First-principles data

formula & case & functional & remark & total kinetic energy of the slab atoms after 38.1 fs [eV] & total kinetic energy of the slab atoms after 54.5 fs [eV] & total kinetic energy of the slab atoms after 69.4 fs [eV] & total kinetic energy of the slab atoms after 84.1 fs [eV] & total kinetic energy of the slab atoms after 98.6 fs [eV] & total kinetic energy of the slab atoms after 113.1 fs [eV] \\
\hline
initially bare Cu(111), after adding 9.1 Cl per nm² & one impact of a neutral 35 eV Ar atom, incident along the normal, aimed at a point 0.1 Å from the middle of the widest gap between the top atoms, on a line that passes 0.09 Å from Cu 0.5 Å below the top and 1.39 Å from Cu 2.5 Å below the top, slab at 0 K, depths below the host's highest atom, negative above it & r²SCAN molecular dynamics & one trajectory, not a mean & 19.39 & 23.21 & 15.32 & 16.53 & 13.64 & 10.91 \\